Computed values

DFT (PBEsol) predicts that hexagonal CuAg3 (space group P6_3/mmc) has an ab-plane electron-phonon resistivity at room temperature of 3.108 micro-ohm cm, a ρ_ph(300 K) along c of 2.436 micro-ohm cm, a λ of 0.195 and an average distance an electron travels between collisions at room temperature of 31.23 nm.

DFT (r2SCAN) predicts that hexagonal V2NbTa3N6 (space group P-6) has an ab-plane electron-phonon resistivity at room temperature of 17.48 micro-ohm cm, a ρ_ph(300 K) along c of 19.70 micro-ohm cm, a λ of 0.123 and an average distance an electron travels between collisions at room temperature of 20.45 nm.

DFT (r2SCAN) predicts that Zr4TiZn (space group P4/mmm) (remark: doubtful) has an ab-plane electron-phonon resistivity at room temperature of 79.43 micro-ohm cm, a ρ_ph(300 K) along c of 184.3 micro-ohm cm, a λ of 2.080 and an average distance an electron travels between collisions at room temperature of 1.441 nm.

DFT (r2SCAN) gives HfZrCS (space group P63mc) an ab-plane electron-phonon resistivity at room temperature of 12.51 micro-ohm cm, a ρ_ph(300 K) along c of 25.70 micro-ohm cm, a λ of 0.157 and an average distance an electron travels between collisions at room temperature of 20.69 nm.

DFT (r2SCAN) predicts that tetragonal GaCu2TiLa (space group I-4m2) (on the lattice of LaTiIr2Ga) has an ab-plane electron-phonon resistivity at room temperature of 97.95 micro-ohm cm, a ρ_ph(300 K) along c of 112.8 micro-ohm cm, a λ of 0.596 and an average distance an electron travels between collisions at room temperature of 2.469 nm.

DFT (r2SCAN) predicts that TaPd6Zn (space group P4/mmm) has an ab-plane electron-phonon resistivity at room temperature of 12.60 micro-ohm cm, a ρ_ph(300 K) along c of 30.74 micro-ohm cm, a λ of 0.195 and an average distance an electron travels between collisions at room temperature of 18.68 nm.

DFT (r2SCAN) predicts that trigonal MoVAs2 (space group P-3m1) (on the lattice of VMoP2) has an ab-plane electron-phonon resistivity at room temperature of 25.63 micro-ohm cm, a ρ_ph(300 K) along c of 15.59 micro-ohm cm, a λ of 0.266 and an average distance an electron travels between collisions at room temperature of 6.841 nm.

DFT (r2SCAN) predicts that tetragonal InAu2Zr3 (space group P4/mmm) has an ab-plane electron-phonon resistivity at room temperature of 33.17 micro-ohm cm, a ρ_ph(300 K) along c of 39.43 micro-ohm cm, a λ of 0.723 and an average distance an electron travels between collisions at room temperature of 3.594 nm.